initially bare Si(100), with buckled dimers (p(2×2)), then modified (added Cl: 8.5 per nm²), recoil ejection of Cl from the surface, kick along the outward normal to the Cl atom, which has 1 Cl-Si bond to the surface and is outermost, 1.18 nm² cell at 0 K, one trajectory after a recoil of 4.509 eV, the departing fragment being the kicked atoms with any ligands that hung on them, less any that have broken away by r2SCAN molecular dynamics (remark: may be off, as the trajectory didn't conserve energy well) → highest inward force on the departing fragment 2.81 eV/Å, height of the departing fragment above its starting position at the greatest restoring force 1.90 Å
amorphous Al<sub>2</sub>O<sub>3</sub> bearing OH, reconstructed and then loaded with 7.2 HF per square nanometre, recoil ejection of AlF2 from the surface, AlF<sub>2</sub> launched outward along the surface normal with 11.28 eV, all its atoms at one velocity, 1 Al-O and 2 Al-F surface bonds, Al 1.99 Å below the highest atom, 1.11 nm² cell at 0 K, single run, the outgoing fragment being the kicked atoms with any ligands still hanging on, minus any that broke away by r2SCAN molecular dynamics (remark: may be off, as the trajectory didn't conserve energy well; a learned potential made the glass) → highest inward force on the departing fragment 5.09 eV/Å, height of the departing fragment above its starting position at the greatest restoring force 0.96 Å